* monoclinic Ga₂O₃, fluorine-zinc pair (F_O–Zn_Ga), charge +1, spin 1/2, on the Ga site with 4 O at a mean 1.84 Å and the O site with 3 Ga at a mean 1.91 Å, about C1 symmetry, nucleus: Zn with 3 O at 1.86 to 1.96 Å and 1 F at 2.02 Å, part of the defect, 1.96 Å from the atom with the most spin: r2SCAN on HSE06 geometries (remark: the isotropic part lacks core polarization) isotropic ⁶⁷Zn hyperfine coupling a -12.0 MHz, axial ⁶⁷Zn hyperfine coupling b (A∥ = a + 2b) -1.47 MHz
* AlN, yttrium-zinc pair (Y_Al–Zn_Al), charge +1, spin 1, about C1 symmetry, nucleus: Zn with 4 N at 1.93 to 2.19 Å, part of the defect, 1.96 Å from the atom with the most spin: r2SCAN on HSE06 geometries (remark: the isotropic part lacks core polarization) isotropic ⁶⁷Zn hyperfine coupling a -40.6 MHz, axial ⁶⁷Zn hyperfine coupling b (A∥ = a + 2b) 2.05 MHz
* InGaZnO4 [P2/m], Au on Ga's site, Ga and Zn ordered in rows, charge -1, spin 1/2, about Cs symmetry, nucleus: Zn with 5 O at 1.99 to 2.12 Å, 3.13 Å from the atom with the most spin, mean of 2 alike: DD-PBE0 on HSE06 geometries (remark: the isotropic part lacks core polarization) isotropic ⁶⁷Zn hyperfine coupling a -4.07 MHz, axial ⁶⁷Zn hyperfine coupling b (A∥ = a + 2b) 0.07 MHz
* wurtzite zinc oxide [P63mc], substitutional Tc impurity at the Zn site, charge +1, spin 2, about Cs symmetry, nucleus: Zn with 4 O at 1.93 to 2.03 Å, 2.99 Å from the atom with the most spin, mean of 2 alike: PBEsol on HSE06 geometries (remark: the isotropic part lacks core polarization) isotropic ⁶⁷Zn hyperfine coupling a 5.96 MHz, axial ⁶⁷Zn hyperfine coupling b (A∥ = a + 2b) 0.12 MHz